Calculations on Al$_{2}$InN$_{3}$ in P-3m1, trigonal (ε$_{biax}$ = +2% in the (0001) plane, all other strains zero) with PBE (remark: doubtful) yield a directional harmonic mean hole mass ⟨1/m$_{h}$*⟩⁻¹ of 0.813 mₑ. Calculations on WAs2O7 in P21/c (+2.4% biaxial strain in the (010) plane) with r2SCAN (remark: doubtful) yield a directional harmonic mean hole mass ⟨1/m$_{h}$*⟩⁻¹ of 3.024 mₑ. Calculations on ordered MoS$_{1.5}$Se$_{0.5}$ in Pmm2, orthorhombic (+3.6% equibiaxial strain in (010)) with PBE+D3(BJ) (remark: doubtful: the gap is so narrow that the bands may be inverted) yield a directional harmonic mean hole mass ⟨1/m$_{h}$*⟩⁻¹ of 0.621 mₑ. With LDA, we obtain for HfSiO$_{4}$ in Imm2, orthorhombic (under 7.5 GPa pressure) a directional harmonic mean hole mass ⟨1/m$_{h}$*⟩⁻¹ of 2.104 mₑ. Calculations on Pb$_{2}$TiSnO$_{6}$ in P4/mmm, tetragonal with LAK yield a directional harmonic mean hole mass ⟨1/m$_{h}$*⟩⁻¹ of 0.536 mₑ. With r2SCAN, we obtain for tetragonal Ru$_{2}$Ge$_{3}$ (ε$_{biax}$ = +1.5% in the (001) plane, all other strains zero) a directional harmonic mean hole mass ⟨1/m$_{h}$*⟩⁻¹ of 0.296 mₑ, a strain energy per atom of 8.705 meV atom⁻¹ and an avg. in-plane stress (+ = tension) of 6.180 GPa. With r²SCAN+rVV10, we obtain for cubic SrTiO$_{3}$ in Pm-3m, cubic (+1% [110] uniaxial strain) a directional harmonic mean hole mass ⟨1/m$_{h}$*⟩⁻¹ of 1.151 mₑ, a strain energy per atom of 1.121 meV atom⁻¹ and a uniaxial stress (+ tensile, − compressive) of 3.020 GPa. Calculations on LiLaTe$_{2}$O$_{8}$ in I-4, tetragonal with PBEsol (remark: doubtful) yield a directional harmonic mean hole mass ⟨1/m$_{h}$*⟩⁻¹ of 3.554 mₑ.